DFT results

DFT (LDA) gives In$_4$SbP$_3$ (P-43m) an incompressibility of 63 GPa.
DFT-PBE predicts that CdZn3O4 (P3m1) (-0.75% biaxial strain in the (0001) plane) has a strain-induced change in total energy of 0.886 meV/atom and an average in-plane stress (σ$_{xx}$ + σ$_{yy}$)/2 (tensile > 0) of -1.278 GPa.
DFT-PBE gives SnHf3O8 (Immm) (on the lattice of SnGe3O8) a m$_e$* of 0.59 m0.
RPBE predicts that Sn$_3$SiO$_8$ (Immm) has a m$_e$* of 0.23 m0.
PBE+D3(BJ) gives LiPO$_2$ (P3m1) a hole effective mass (harmonic mean over directions) of 0.520 m0.
GLLB-SC gives NaInO2 (R-3m) (+0.8% biaxial strain in the (0001) plane) (remark: doubtful) a hole effective mass (harmonic mean over directions) of 1.972 m0.
DFT-PBEsol gives wurtzite MgO (P6$_3$mc) ((11-20)-plane biaxial strain: +1%) a hole effective mass (harmonic mean over directions) of 0.985 m0, a strain-induced change in total energy of 1.094 meV/atom and an average in-plane stress (σ$_{xx}$ + σ$_{yy}$)/2 (tensile > 0) of 1.534 GPa.
DFT (LDA) predicts that WMo2AlN4 (Cm) (+2.25% biaxial strain in the (001) plane, other dimensions held) has a DOS within ~0.2 eV of E$_F$ of 0.391 states/eV per atom.
GFN1-xTB (tight binding) gives GaIn$_3$N$_4$ (Pm) ((010)-plane biaxial strain: -1%) a V/N of 15.9 Å³ per atom.
PET-OMAD-S (machine-learned potential) predicts that Ge$_2$STe (P4/mmm) has a V/N of 22.7 Å³ per atom.
DFT-PBE predicts that Ta$_2$NaRbO$_6$ (P4/mmm) has a lowest zone-center optical phonon frequency (negative if imaginary) of -86.61 cm^-1, a one-third of the trace of the high-frequency dielectric tensor of 5.489, a long-wavelength index of refraction (isotropic average) of 2.343 and an optical birefringence (extraordinary minus ordinary) of 0.004.
hybrid DFT (HSE06) gives NbV$_2$TiO$_8$ (Pm) ((010)-plane biaxial strain: +2%) a magnetization M of 0.25 μB/atom.
DFT-PBEsol gives ZnMgO$_2$ (Ima2) (+1.5% [010] uniaxial strain) a maximum first-shell bond length around oxygen of 1.994 Å and a strain averaged over the two transverse directions of -0.535 %.
DFT-PBEsol gives NbN (I4$_1$md) ((100)-plane biaxial strain: -1%) a calculated minimum vertical band gap of 0.514 eV.
HSE06@PBE gives HfZr3O8 (Amm2) (-1.5% biaxial strain in the (001) plane) a calculated minimum vertical band gap of 6.379 eV.
DFT-PBE gives Li$_6$TeO$_6$ (R-3) (+3.6% biaxial (0001) strain at constant perpendicular cell length) an average nearest-neighbour interatomic distance of 1.997 Å, a minimum first-shell distance around Li of 2.023 Å and a maximum first-shell bond length around lithium of 2.198 Å.
rev-vdW-DF2 predicts that Ti$_2$SSe$_2$Te (P3m1) ((0001)-plane biaxial strain: -1.5%) has an ε$_⊥$ (normal to the (0001) plane) of 0.721 %.
PET-OMat-S+D3(BJ) (machine-learned potential) predicts that ScN (P6$_3$mc) (using the InN cell parameters) has a C44 of 57.97 GPa, a Poisson's ratio from the Hill-averaged bulk and shear moduli of 0.275, a longitudinal wave velocity of the polycrystalline aggregate of 7.309 km/s, a polycrystalline shear wave velocity of 4.072 km/s and a θ$_D$ from the mean sound velocity of 538.6 K. In the lab, unstrained ScN (Fm-3m) shows a Debye temperature of 721 K.
PET-OMAD-S (machine-learned potential) gives Ag$_4$In$_2$Cl$_5$Br (P3m1) a V/N of 29.8 Å³ per atom.
DFT-PBE gives Mg2Cd2Zn3O7 (R3m) (-1.2% biaxial strain in the (0001) plane) a strain-induced change in total energy of 2.316 meV/atom and an average in-plane stress (σ$_{xx}$ + σ$_{yy}$)/2 (tensile > 0) of -2.301 GPa.
DFT (LDA) gives MgHg2S3 (P3m1) a V/N of 24.2 Å³ per atom.
DFT (LDA) predicts that double perovskite ReNaBa$_2$O$_6$ has a calculated minimum vertical band gap of 1.893 eV.
rev-vdW-DF2 gives C15 Al$_2$Y a Poisson's ratio from the Hill-averaged bulk and shear moduli of 0.203, a longitudinal wave velocity of the polycrystalline aggregate of 6.397 km/s, a polycrystalline shear wave velocity of 3.907 km/s and a θ$_D$ from the mean sound velocity of 471.2 K. When it is measured, the Debye temperature is 473 K (MgCu2 type, calorimetric, specific heat).
DFT-PBE predicts that Mn$_7$NaO$_7$F (P3m1) (uniaxial ε_[0001] = +1.6%, ε$_⊥$ = 0) (remark: not the ground state) has an average nearest-neighbour interatomic distance of 2.088 Å, a minimum first-shell distance around Mn of 2.059 Å and a maximum first-shell bond length around manganese of 2.146 Å.